DFT results

According to ωB97M-V (Psi4, def2-TZVPD), the insertion of SiHCl into H3Si-SiH3 has a barrier to insertion of 18.38 kJ mol⁻¹, a ΔE of reaction of -176.42 kJ mol⁻¹ and a singlet–triplet splitting of the attacking species of 159.93 kJ mol⁻¹.
At the CCSD(T) at the basis limit level, the insertion of BF into H3Si-SiH2SiH3 shows a barrier to insertion of 102.84 kJ mol⁻¹, a ΔE of reaction of -136.24 kJ mol⁻¹ and a singlet–triplet splitting of the attacking species of 352.78 kJ mol⁻¹.
At the HSE06 (PySCF) level, the insertion of SiH(OH) into the H3Si–SiH2Cl bond shows a barrier to insertion of 5.09 kJ mol⁻¹, a ΔE of reaction of -175.85 kJ mol⁻¹ and a singlet–triplet splitting of the attacking species of 140.60 kJ mol⁻¹.
At the ωB97M-V (Psi4, def2-TZVPD) level, the insertion of SiHCl into H3Si-SiH2OH shows a barrier to insertion of 2.91 kJ mol⁻¹, a ΔE of reaction of -179.06 kJ mol⁻¹ and a singlet–triplet splitting of the attacking species of 159.93 kJ mol⁻¹.
According to OrbMol (a learned potential, on PBE0 structures), the insertion of CCl2 into H3Si-SiH3 has a barrier to insertion of 13.59 kJ mol⁻¹, a ΔE of reaction of -310.43 kJ mol⁻¹ and a singlet–triplet splitting of the attacking species of 85.03 kJ mol⁻¹.
According to MP2 (PySCF), the insertion of InI into the H3C–SiH3 bond has a barrier to insertion of 239.84 kJ mol⁻¹, a ΔE of reaction of 62.24 kJ mol⁻¹ and a singlet–triplet splitting of the attacking species of 302.70 kJ mol⁻¹.
According to OrbMol (a learned potential, on PBE0 structures), the insertion of CHF into the H3Ge–GeH3 bond has a barrier to insertion of 13.46 kJ mol⁻¹, a ΔE of reaction of -296.31 kJ mol⁻¹ and a singlet–triplet splitting of the attacking species of 65.71 kJ mol⁻¹.
At the OrbMol (a learned potential, on PBE0 structures) level, the insertion of GeH(NH2) into the H3Si–SiH3 bond shows a barrier to insertion of 65.38 kJ mol⁻¹, a ΔE of reaction of -96.90 kJ mol⁻¹ and a singlet–triplet splitting of the attacking species of 181.42 kJ mol⁻¹.
At the OrbMol (a learned potential, on PBE0 structures) level, the insertion of CHCl into the H3C–SiH3 bond shows a barrier to insertion of 13.13 kJ mol⁻¹, a ΔE of reaction of -348.80 kJ mol⁻¹ and a singlet–triplet splitting of the attacking species of 23.38 kJ mol⁻¹.
According to OrbMol (a learned potential, on PBE0 structures), the insertion of CFI into the H3C–GeH3 bond has a barrier to insertion of 77.91 kJ mol⁻¹, a ΔE of reaction of -271.86 kJ mol⁻¹ and a singlet–triplet splitting of the attacking species of 116.46 kJ mol⁻¹.
At the OrbMol (a learned potential, on PBE0 structures) level, the insertion of Al(CH3) into the H3C–SiH3 bond shows a barrier to insertion of 137.57 kJ mol⁻¹, a ΔE of reaction of -104.26 kJ mol⁻¹ and a singlet–triplet splitting of the attacking species of 135.27 kJ mol⁻¹.
At the CCSD(T) at the basis limit level, the insertion of SiCl2 into the H3Si–SnH3 bond shows a barrier to insertion of 59.07 kJ mol⁻¹, a ΔE of reaction of -141.69 kJ mol⁻¹ and a singlet–triplet splitting of the attacking species of 229.32 kJ mol⁻¹.
At the HSE06 (Psi4) level, the insertion of AlBr into the H3C–SiH3 bond shows a barrier to insertion of 166.64 kJ mol⁻¹, a ΔE of reaction of -73.55 kJ mol⁻¹ and a singlet–triplet splitting of the attacking species of 258.29 kJ mol⁻¹.
At the OrbMol (a learned potential, on PBE0 structures) level, the insertion of GaF into ClH2Si-F shows a barrier to insertion of 130.27 kJ mol⁻¹ and a ΔE of reaction of 61.31 kJ mol⁻¹.
At the CCSD(T) at the basis limit level, the insertion of C(OH)(CH3) into the H3C–GeH3 bond shows a barrier to insertion of 73.83 kJ mol⁻¹, a ΔE of reaction of -236.08 kJ mol⁻¹ and a singlet–triplet splitting of the attacking species of 130.64 kJ mol⁻¹.
At the CCSD(T) at the basis limit level, the insertion of N(NH2) into H3Si-SiH3 shows a barrier to insertion of 12.62 kJ mol⁻¹, a ΔE of reaction of -292.65 kJ mol⁻¹ and a singlet–triplet splitting of the attacking species of 66.83 kJ mol⁻¹.
According to OrbMol (a learned potential, on PBE0 structures), the insertion of GeHBr into the H3C–SiH3 bond has a barrier to insertion of 100.47 kJ mol⁻¹, a ΔE of reaction of -111.90 kJ mol⁻¹ and a singlet–triplet splitting of the attacking species of 156.26 kJ mol⁻¹.
At the OrbMol (a learned potential, on PBE0 structures) level, the insertion of C(OH)(CH3) into the H3Si–SiH3 bond shows a barrier to insertion of -6.45 kJ mol⁻¹, a ΔE of reaction of -239.05 kJ mol⁻¹ and a singlet–triplet splitting of the attacking species of 135.38 kJ mol⁻¹.
At the CCSD(T) (PySCF, jul-cc-pV(D+d)Z) level, the insertion of Al(SiH3) into the H3Si–SiH3 bond shows a barrier to insertion of 62.58 kJ mol⁻¹ and a singlet–triplet splitting of the attacking species of 137.40 kJ mol⁻¹.
At the CCSD(T) at the basis limit level, the insertion of SiH(SiH3) into the H3C–SiH2SiH3 bond shows a barrier to insertion of 25.74 kJ mol⁻¹, a ΔE of reaction of -233.04 kJ mol⁻¹ and a singlet–triplet splitting of the attacking species of 64.17 kJ mol⁻¹.
At the OrbMol (a learned potential, on PBE0 structures) level, the insertion of SnH2 into the H3C–SnH3 bond shows a barrier to insertion of 40.75 kJ mol⁻¹ and a ΔE of reaction of -35.49 kJ mol⁻¹.
According to CCSD(T) (Psi4, jul-cc-pV(D+d)Z), AlCl insertion into ClH2Si-Cl has a barrier to insertion of 89.58 kJ mol⁻¹ and a ΔE of reaction of -107.32 kJ mol⁻¹.
At the CCSD(T) (PySCF, jul-cc-pV(D+d)Z) level, the insertion of Al(CH3) into H3C-SiH2SiH3 shows a barrier to insertion of 152.59 kJ mol⁻¹, a ΔE of reaction of -107.03 kJ mol⁻¹ and a singlet–triplet splitting of the attacking species of 198.09 kJ mol⁻¹.
At the CCSD(T) at the basis limit level, the insertion of AlF into the H3Si–SnH3 bond shows a barrier to insertion of 102.12 kJ mol⁻¹ and a ΔE of reaction of -66.81 kJ mol⁻¹.